SiMe3(NHSiMe3) adsorbed on Si(100)-(2×1), with one NH2 and one H on each dimer, and every NH2 on the same side of the row, molecular adsorption, coverage 0.85 nm⁻² by r2SCAN+rVV10 -> slab deformation energy 0.04 eV, energy cost of distorting the adsorbate from its free geometry to its adsorbed geometry 0.03 eV, adsorbate-surface interaction energy relative to the deformed fragments -0.70 eV, dispersion component of the adsorption energy from the nonlocal correlation functional -0.40 eV